When the (10-10) surface of Cu2Al (P-3m1) (3.6 Å film) is calculated with PET-MAD-S 1.6 (machine-learned potential), the surface energy is 1.75 J/m².

We ran MACE-MPA-0 (machine-learned potential) on the (101) face of In$_3$Sc$_2$Sr (P4/mmm) (t$_{film}$ = 13.8 Å) and found that its surface energy is 0.93 J/m².

When the (101) face of delta′-dititanium nitride (t$_{film}$ = 14.9 Å) is calculated with r2SCAN meta-GGA, the surface energy is 2.62 J/m².

We ran DFT (PBEsol) on the (100) surface of CaAuIn (Pnma) (14.6 Å film) and found that its surface energy is 0.92 J/m².

When the (100) face of Au$_2$Ni$_4$Sn$_7$ (C2/m) (t$_{film}$ = 13.2 Å) is calculated with r2SCAN meta-GGA, the surface energy is 0.90 J/m².

We ran PET-MAD-S 1.6 (machine-learned potential) on the (110) face of AlMg$_3$Sc$_4$ (P4/mmm) (t$_{film}$ = 12.3 Å) and found that its surface energy is 1.21 J/m².

We ran PET-OMat-S (machine-learned potential) on the (110) face of CoCu$_2$Pt$_3$ (Pmm2) (t$_{film}$ = 8.7 Å) and found that its surface energy is 1.52 J/m².

When the (010) face of ordered Hf$_{0.5}$Ti$_{0.5}$Ge$_2$ (Amm2) (t$_{film}$ = 3.7 Å) is calculated with r2SCAN meta-GGA (remark: doubtful: it includes the strain energy of another functional's geometry), the surface energy is 1.57 J/m².

We ran DFT (PBEsol) on the (11-20) face of AsC$_2$GaTi$_4$ (P-6m2) (t$_{film}$ = 6.2 Å) and found that its surface energy is 2.37 J/m².

We ran DFT (PBEsol) on the (100) face of AgLaSe$_3$Sr (P2$_1$/m) (t$_{film}$ = 7.6 Å) and found that its surface energy is 0.71 J/m².

When the (11-20) surface of Rh3NiAl6 (P3m1) (4.1 Å film) is calculated with PET-OMat-S (machine-learned potential), the surface energy is 1.51 J/m².

When the (010) surface of PbSnSSe (Cm) (6.3 Å film) is calculated with r2SCAN+SOC (remark: doubtful: it includes the strain energy of another functional's geometry), the surface energy is 0.36 J/m².

We ran vdW-DF on the (100) face of As$_2$BaNiZn (I-4m2) (t$_{film}$ = 8.2 Å) (remark: doubtful: it includes the strain energy of another functional's geometry) and found that its surface energy is 0.67 J/m².

We ran LAK on the (110) face of low-cristobalite aluminum phosphate (t$_{film}$ = 10.2 Å) (remark: doubtful: it includes the strain energy of another functional's geometry) and found that its surface energy is 1.22 J/m².

We ran r2SCAN+SOC on the (100) face of ordered Pt$_2$Ge$_{0.2}$Si$_{0.8}$ (C2/m) (t$_{film}$ = 10.2 Å) (remark: doubtful: it includes the strain energy of another functional's geometry) and found that its surface energy is 1.59 J/m².

When the (010) face of ordered In$_{0.2}$Ga$_{0.8}$P$_{0.2}$As$_{0.8}$ (Imm2) (t$_{film}$ = 8.1 Å) is calculated with MACE-MPA-0 (machine-learned potential), the surface energy is 0.54 J/m².

When the (010) face of ordered Ga$_{1.5}$Al$_{0.5}$NAs (Cm) (t$_{film}$ = 7.1 Å) is calculated with r2SCAN meta-GGA, the surface energy is 0.09 J/m².

When the (10-10) face of BiCs$_2$F$_6$ (P-3m1) (t$_{film}$ = 22.4 Å) is calculated with r2SCAN meta-GGA, the surface energy is 0.17 J/m².

When the (100) surface of MgGaNO (Pca21) (14.0 Å film) is calculated with HSE06 hybrid DFT, the surface energy is 1.61 J/m².

We ran DFT (PBEsol) on the (100) face of In$_8$Sn$_3$ (C2/m) (t$_{film}$ = 5.1 Å) and found that its surface energy is 0.46 J/m².

When the (100) face of AuCuZr (I4mm) (t$_{film}$ = 6.8 Å) is calculated with MACE-MPA-0 (machine-learned potential), the surface energy is 1.61 J/m².

When the (010) surface of TiCoSi (P21/m) (5.5 Å film) is calculated with vdW-DF2 (remark: doubtful: it includes the strain energy of another functional's geometry), the surface energy is 2.16 J/m².

When the (110) face of NbTi$_8$ (I4/mmm) (t$_{film}$ = 12.3 Å) is calculated with PET-OMAD-S (machine-learned potential), the surface energy is 1.56 J/m².

We ran r2SCAN meta-GGA on the (10-10) face of CuIn$_3$Ir$_2$Mg$_3$ (P-62m) (t$_{film}$ = 19.8 Å) and found that its surface energy is 1.33 J/m².

When the (001) face of CrHfSi (Pnma) (t$_{film}$ = 11.7 Å) is calculated with vdW-DF2 (remark: doubtful: it includes the strain energy of another functional's geometry), the surface energy is 2.02 J/m².

When the (100) face of copper niobate (P-1) (t$_{film}$ = 14.6 Å) is calculated with MACE-MPA-0 (machine-learned potential) (remark: not the ground state), the surface energy is 0.64 J/m².

When the (010) face of CuK$_2$NbSe$_4$ (Fddd) (t$_{film}$ = 6.7 Å) is calculated with r2SCAN meta-GGA, the surface energy is 0.20 J/m².

When the (100) face of Fe$_3$Pd$_2$Rh (Cmmm) (t$_{film}$ = 5.7 Å) is calculated with DFT (PBEsol), the surface energy is 2.28 J/m².

We ran r2SCAN+rVV10 on the (010) face of BiFeO$_6$Pb$_2$ (C2/m) (t$_{film}$ = 11.3 Å) (remark: not the ground state; doubtful: it includes the strain energy of another functional's geometry) and found that its surface energy is 0.70 J/m².

When the (010) face of Al$_2$MoTi (Imm2) (t$_{film}$ = 12.6 Å) is calculated with WC (remark: doubtful: it includes the strain energy of another functional's geometry), the surface energy is 2.08 J/m².

When the (010) surface of Ca2Pd2Bi (C2/c) (8.5 Å film) is calculated with vdW-DF (remark: doubtful: it includes the strain energy of another functional's geometry), the surface energy is 0.74 J/m².

We ran TM on the (001) face of Au$_8$GeIn$_2$ (Immm) (t$_{film}$ = 17.7 Å) (remark: doubtful: it includes the strain energy of another functional's geometry) and found that its surface energy is 1.22 J/m².